Calculated properties

## α-quartz SiO2(0001) with 9.7 geminal silanols per nm², band of the symmetric Si-C stretch of CH3 bonded to Si (mixed with the symmetric Si-O stretch of O bonded to two Si; one mode per cell) at the reacting site after the step O-H* + SiMe3(NMe2) → O-SiMe3* + HNMe2, 1.4 nm² cell
rev-vdW-DF2 results
remark: not checked against measurements; the product may have lower forms; less sure, as it couples to atoms that were held
IR intensity per cell from the dynamic dipole normal to the surface: 2.0 km/mol

## Mo(110) (clean), band of the skeletal bend at O bonded to C and two Mo (mixed with the Mo-O stretch of O bonded to C and two Mo; one mode per cell) at the reacting site after the step OMe* → H2C=O* + H* (earlier: OMe is adsorbed alone), in-plane cell area of 1.1 nm²
rev-vdW-DF2 results
remark: not checked against measurements; the product may have lower forms
IR intensity per cell from the dynamic dipole normal to the surface: 0.8 km/mol

## β-Si₃N₄(0001) (NH₂: 6.0 nm⁻², NH: 6.0 nm⁻²), band of the Si-N stretch of NH2 bonded to Ru and Si (one mode per cell) at the reacting site after the step Ru(chd)(CO)3 → Ru(chd)(CO)2* + CO (chd = 1,3-cyclohexadiene), in-plane cell area of 1.5 nm²
rev-vdW-DF2 results
remark: not checked against measurements; the product may have lower forms
IR intensity per cell from the dynamic dipole normal to the surface: 42 km/mol

## amorphous InGaZnO₄ surface carrying 6.9 × 10¹⁴ OH/cm², band of the Ga-O stretch of OH bonded to Ga (one mode per cell) at the reacting site before the step O-SiH3* + H2O → O-SiH2(OH)* + H2 (earlier: SiH3(NiPr2) binds at O-H and loses NiPr2 as HNiPr2), in-plane cell area of 1.2 nm²
r2SCAN+rVV10 results
remark: not checked against measurements; one small patch, and a learned potential made the glass
IR intensity per cell from the dynamic dipole normal to the surface: 14 km/mol

## otherwise H-covered Si(001)-2×1, band of the scissor of GeH2 bonded to Ge and Si (one mode per cell) at the reacting site after the step Ge2H6(g) → Ge2H5* + H* (at the two atoms of one dimer (bare Si and bare Si)), 2.4 nm² cell
rev-vdW-DF2 results
remark: not checked against measurements; the product may have lower forms
IR intensity per cell from the dynamic dipole normal to the surface: 15 km/mol

## Ge(100)-(2×1), with one H on each dimer atom, band of the C-H stretch of CH2 bonded to C and N (the higher in wavenumber of 2 such; one mode per cell) at the reacting site after the step Ge-H* + Hf(NEtMe)4 → Ge-NEtMe* + HfH(NEtMe)3, 1.3 nm² cell
r2SCAN+rVV10 results
remark: not checked against measurements; the product may have lower forms
IR intensity per cell from the dynamic dipole normal to the surface: 5.0 km/mol

## Ru(0001) + 1/4 ML O (hcp hollows, 2×2), band of the antisymmetric W-F stretch of F bonded to W (one mode per cell) at the reacting site after the step WF6 → WF5* + F*, in-plane cell area of 1.0 nm²
rev-vdW-DF2 results
remark: not checked against measurements; the product may have lower forms
IR intensity per cell from the dynamic dipole normal to the surface: 3.0 km/mol

## Rh(111) (clean), band of the Co-C stretch of C bonded to Co, O and three Rh (mixed with the skeletal bend at Rh bonded to C, O and 9 Rh; the lower in wavenumber of 2 such; one mode per cell) at the reacting site after the step CoCp(CO)2 → Co(C5H5)(CO)* + CO*, in-plane cell area of 1.0 nm²
DFT-PBEsol results
remark: not checked against measurements; the product may have lower forms
IR intensity per cell from the dynamic dipole normal to the surface: 2.0 km/mol

## α-Al₂O₃(0001) surface without adsorbates, band of the antisymmetric Si-C stretch of CH3 bonded to Si (mixed with the rock of CH3 bonded to Si; the lower in wavenumber of 2 such; one mode per cell) at the reacting site after the step SiMe2(NMe2)2 → SiMe2(NMe2)* + NMe2*, in-plane cell area of 1.4 nm²
DFT-PBEsol results
remark: not checked against measurements; other bonds also changed, which the equation doesn't show; the product may have lower forms
IR intensity per cell from the dynamic dipole normal to the surface: 0.0 km/mol